Computed values

AM05 run on CaCu [Pm-3m] finished: calculated energy band gap = 0.00 eV
PBEsol+DMFT run on PtRh [Pmmn] finished: calculated energy band gap = 0.00 eV
PBEsol0 run on In2GaAlN4 [P3m1] finished: calculated energy band gap = 2.17 eV
PBEsol+SOC run on Co2CuNi3 [P-3m1], lattice parameters set to Ti3Co2Cu values finished: calculated energy band gap = 0.00 eV
r²SCAN+SOC run on AlGaNP [R3m] finished: calculated energy band gap = 0.00 eV
HSE12s run on Al2Ca6O [C2/m] finished: calculated energy band gap = 0.00 eV
GGA-PBEsol run on YAl2Ga2N5 [R3m], on the lattice of ScAl2Ga2N5 finished: calculated energy band gap = 2.24 eV
HSE run on NiAs-type CrS [P6_3/mmc], lattice parameters set to NbS values finished: calculated energy band gap = 0.00 eV
HSE run on Cu2InMg [Fm-3m] finished: calculated energy band gap = 0.00 eV
HSE run on ordered Ga0.2Al0.8As [I-4m2], lattice parameters set to GaAl4P5 values finished: calculated energy band gap = 1.87 eV
evGW0@r²SCAN run on C4O6 [P21/c] finished: calculated energy band gap = 6.64 eV
HSE run on Ti2CN4 [P-3m1], on the lattice of Hf2CN4 finished: calculated energy band gap = 1.64 eV
HSE run on wurtzite CdS [P6_3mc], +2% uniaxial strain parallel to [0001] finished: calculated energy band gap = 1.92 eV; vs lab value: unstrained CdS (greenockite, P63mc): band gap 2.4 eV
RS-DDH run on MgO8S2Sr [R-3] finished: calculated energy band gap = 10.21 eV
HSEsol+SOC run on O4Sc2Sr [Cmcm] finished: calculated energy band gap = 4.38 eV
r²SCAN run on F6FeRb [R-3m], lattice parameters set to RbRuF6 values finished: calculated energy band gap = 2.24 eV
DFT-LDA run on PdSiTa [P-62m], lattice parameters set to ZrPdSi values finished: calculated energy band gap = 0.00 eV
HSE run on CrB-type CaSi [Cmcm], -1% uniaxial strain parallel to [100] finished: calculated energy band gap = 0.00 eV
sX-LDA run on Hf2N2S [Immm] finished: calculated energy band gap = 2.69 eV
vdW-DF3-opt1 run on RhZnZr [P4/nmm] finished: calculated energy band gap = 0.00 eV
r²SCAN run on Sc2Se7Si2 [C2/m] finished: calculated energy band gap = 0.71 eV
DFT-LDA run on KO2Tl [P-3m1], lattice parameters set to KInO2 values finished: calculated energy band gap = 1.24 eV
B1WC run on AgLiSe [Cmme] finished: calculated energy band gap = 2.61 eV
HISS+SOC run on GeO6Y2Zn [R3] finished: calculated energy band gap = 6.46 eV